Computed values

compound & case & theory & ⟨d(F–Ga)⟩ over 3 Ga neighbors of the defect F [Å] \\
\hline
GaN & F_N-Zn_Ga pair, charge +1, Cs symmetry & RPBE at r2SCAN's lattice & 2.146 \\